Computed values

Compound; Symmetry; System; Theory; Remark; Result
wurtzite GaN; P6_3mc, No. 186; Ca–Mn complex (Ca(Ga)–Mn(Ga)), M_tot = 3 μ_B at q = 0, M_tot = 4 μ_B at q = -1; DD-r2SCAN; "from an extrapolated curve; such barriers missed their lab check, and real ones can be far lower"; E_b,p (classical, CC diagram, q = -1 before capture) 0.40 eV
monoclinic HfO2; -; F–In complex (F(O)–In(Hf)), oxygen site having 3 hafnium neighbours, mean distance 2.08 Å, excess of spin-up over spin-down worth 1 μB at charge -1 and 0 μB at charge -2; DD-r2SCAN; "one charge is never the lowest (negative U); it has rearranged away from the named sites; one vibration describes it poorly; from an extrapolated curve; such barriers missed their lab check, and real ones can be far lower"; "classical electron-capture energy barrier from the crossing of the configuration-coordinate curves, initial charge -1 0.09 eV; Marcus barrier for electron capture in charge state -1 0.04 eV"
α-Al2O3; -; Al-site In (In(Al)), M_tot = 0 μ_B at q = 0, M_tot = 1 μ_B at q = -1; HSE06 hybrid DFT; "one charge is never the lowest (negative U); from an extrapolated curve; such barriers missed their lab check, and real ones can be far lower"; "classical electron-capture energy barrier from the crossing of the configuration-coordinate curves, initial charge 0 0.12 eV; Marcus barrier for electron capture in charge state 0 0.13 eV"
alpha-quartz SiO2; P3221; Al on Si's site next to a vacancy of O, net spin 1 μB at charge 0 and 0 μB at charge -1; HSE06 hybrid DFT; "one charge is never the lowest (negative U); such barriers missed their lab check, and real ones can be far lower"; "classical electron-capture energy barrier from the crossing of the configuration-coordinate curves, initial charge 0 0.53 eV; Marcus barrier for electron capture in charge state 0 0.68 eV; E_b,p (classical, CC diagram, q = -1 before capture) 0.98 eV; hole capture barrier from Marcus theory (initial charge state -1) 0.34 eV"
wurtzite AlN; -; Si–vacancy complex (Si(Al)–V(Al)), M_tot = 2 μ_B at q = +2, M_tot = 3 μ_B at q = +1, metastable state at q = +2; HISS; "may be a broken-symmetry spin state; the spin is unsure; the pair isn't bound at some charges; the carrier changes its orbital on the way; such barriers missed their lab check, and real ones can be far lower"; "E_b,p (classical, CC diagram, q = +1 before capture) 0.01 eV; hole capture barrier from Marcus theory (initial charge state +1) 0.01 eV"
β-Ga2O3; C2/m, No. 12; Li–vacancy complex (Li(Ga)–V(O)), O site with 3 Ga neighbours at a mean 1.91 Å and Ga site with 6 O neighbours at a mean 2.00 Å, magnetic moment 1 μ_B at q = -1 and 0 μ_B at q = -2, metastable configuration at q = -2; DD-r2SCAN; "one charge is never the lowest (negative U); one vibration describes it poorly; the host also self-traps holes; from an extrapolated curve; such barriers missed their lab check, and real ones can be far lower"; E_b,p (classical, CC diagram, q = -2 before capture) 1.42 eV
InGaZnO4; P2/m, No. 10; Al–vacancy complex (Al(Zn)–V(Zn)), ordered cation arrangement, net magnetization 1 μB (q = +2), 0 μB (q = +1); DD-r2SCAN; "one charge is never the lowest (negative U); from an extrapolated curve; such barriers missed their lab check, and real ones can be far lower"; E_b,p (classical, CC diagram, q = +1 before capture) 0.01 eV
tetragonal SrTiO3; -; Ti-site Ag (Ag(Ti)), M_tot = 1 μ_B at q = -2, M_tot = 0 μ_B at q = -3; HISS; "depends on the cell's size; may include a distortion of the host itself; such barriers missed their lab check, and real ones can be far lower"; "classical electron-capture energy barrier from the crossing of the configuration-coordinate curves, initial charge -2 0.01 eV; Marcus barrier for electron capture in charge state -2 0.01 eV; hole capture barrier from Marcus theory (initial charge state -3) 0.51 eV"